Calculated properties

| crystal | symmetry | theory | result |
|---|---|---|---|
| triclinic AlGa$_{3}$PAs$_{2}$Sb | P1, triclinic | GGA-PBEsol | volume 23.4 Å³/atom |
| BaAuAl2Ge | I4mm | GGA-PBEsol | B$_{0}$ 71 GPa |